Calculated properties

The (001) surface of Ba2Cu5Si4 (space group C2/m) was studied in r²SCAN, where its E_ads of H2O (r2SCAN) equals -0.74 eV, its E_ads of NH3 (r2SCAN) equals -0.75 eV and its E_ads(H2O) − E_ads(NH3) (r2SCAN) equals 0.006 eV.
ZnGa3 (space group No. 221) was studied in r²SCAN, where its volume equals 17 A^3/atom.
Within r2SCANh, SrMg24Zn7S32 (space group P-43m) is found to have a net spin moment of 0.0 Bohr magnetons per atom.
Within r2SCAN+U, Ti3O5 (space group Cmcm) is found to have a ρ of 3.97 g/cc and an E_hull (compound itself excluded from the hull) of 11 meV atom⁻¹. In the lab, Ti3O5 (C2/m) shows a density of 4.24 g/cm³ (298 K).
A (112) slab of ZrTa2B4 (space group No. 71) was studied in r²SCAN (remark: on (112), O next to Ta, H to B and Ta), where its energy barrier for H2O dissociation from the molecularly adsorbed state (r²SCAN) equals 0.36 eV and its r²SCAN transition state energy for dissociative chemisorption of H2O equals -0.759 eV.
A (1-12) slab of Li3Ni4SbO8 (space group No. 2) (slab: large) was studied in the study of adsorption in HSE06+D4 (starting from r2SCAN's structures), where its ΔE_ads of H (HSE06-D4) equals 0.77 eV.
Within r²SCAN, MgBeSn2As4 (space group No. 82) is found to have a volume of 25 A^3/atom.
In(SH)S (space group No. 31) was studied in HSE, where its theoretical bandgap equals 2.0 eV.
Na2Zn2S3 (space group No. 14) was studied in r²SCAN, where its shear modulus equals 18 GPa and its elastic modulus equals 46 GPa.
Within r²SCAN, a (111) slab of Ca2AgGa7 (space group No. 115) is found to have a surface energy γ of 0.8 J/m2.
ordered Mg2.5Zn0.5N2 (space group No. 59) (start: r²SCAN) was studied in GW (G0W0 from r2SCAN), where its theoretical bandgap equals 2.5 eV.
Within r²SCAN, the (110) surface of Zr2TcRu (space group Fm-3m) is found to have a work function of 4.2 eV.
Within r²SCAN, a (010) slab of Sr13Ir2 (space group No. 2) is found to have a hydrogen adsorption energy calculated with the r²SCAN functional of -0.73 eV, an E_ads of CH3 (r2SCAN) of 0.03 eV and a ΔE(H*) − ΔE(CH3*) computed with r2SCAN of -0.76 eV.
Sr2Ru3O8 (space group C2/m) was studied in r²SCAN, where its net spin moment equals 0.0 Bohr magnetons per atom.
Within r²SCAN, LuThNi10 (space group Pmmm) is found to have a site magnetic moment (max.) of 0.51 μ_B, a saturation magnetization of 0.24 T, a Fermi-level spin polarization magnitude of 45 % and an energy advantage of parallel spin alignment over the best alternative arrangement of 22 meV per magnetic atom.
Pd5Te6 (space group No. 12) was studied in r2SCAN+rVV10, where its volume equals 23 A^3/atom.
Within r2SCAN+U, NiP4O11 (nickel ultraphosphate) (space group No. 2) (remark: the magnetic order is undecided) is found to have a site magnetic moment (max.) of 1.76 μ_B, a saturation magnetization of 0.12 T and an energy advantage of parallel spin alignment over the best alternative arrangement of 0.0 meV per magnetic atom.
Sr4V4O11 (space group No. 5) was studied in r²SCAN, where its ΔHf equals -3.0 eV per atom.
Within r²SCAN, chalcopyrite cadmium tin phosphide is found to have a lowest antisite pair formation energy of 0.96 eV.
Y3In5 (space group Cmcm) was studied in r²SCAN, where its volume equals 26 A^3/atom.
Within r²SCAN, Ir3Ge (space group I4/mcm) is found to have a bulk modulus B of 303 GPa.
Within HSE, Co17Ge7O32 (space group No. 215) is found to have a ρ of 5.84 g/cc.
A (21-34) slab of In3SnO6 (space group No. 148) was studied in r²SCAN, where its work function equals 4.2 eV.
Within r2SCAN+rVV10, CaGeSe2 (space group No. 14) is found to have a ΔHf of -1.3 eV per atom.
Ba2ZnAs2 (space group No. 72) was studied in HSE, where its theoretical smallest valence-to-conduction band separation at the same k-point equals 1.33 eV and its theoretical SOC-corrected band gap equals 1.11 eV.
NaNi3H6 (space group No. 12) was studied in r²SCAN, where its shear modulus equals 23 GPa and its elastic modulus equals 60 GPa.
Within r2SCAN+rVV10, a neutral vacant Ag site in HoAgSe2 (space group No. 19) (Ag-rich) is found to have an energy of formation of 0.5 eV.
Within HSE, Zr3Pt3Sb4 (space group No. 220) is found to have a theoretical smallest valence-to-conduction band separation at the same k-point of 1.39 eV.
thallium indium disulfide-III was studied in HSE, where its theoretical bandgap equals 1.0 eV. Experimentally, TlInS2 (C2/c) has a band gap of 2.2 eV (indirect).
Dy3TaO7 (space group No. 20) was studied in DD-r2SCANH (remark: 4f levels left out), where its theoretical bandgap equals 6.1 eV.
Within HSE, BeO (beryllia) (space group No. 216) is found to have a ΔHf of -2.9 eV per atom. In experiments on BeO (P63mc), the formation enthalpy is -609.4 kJ/mol (298 K).
Within r²SCAN, Ta4Ge4P (space group No. 1) (ISPIN = 1) is found to have a ΔHf of -0.1 eV per atom.